r2SCAN on r2SCAN+rVV10 geometries gives reacted GeCl4 (split into Cl3Ge (on Hf and O) and Cl (on Hf)) on bare monoclinic-phase HfO2 (-111) substrate (surface coverage 0.76 nm⁻²) (remark: other products may be lower) a vacuum-level shift upon adsorption (vs. the adsorbate-free surface) of -0.02 eV.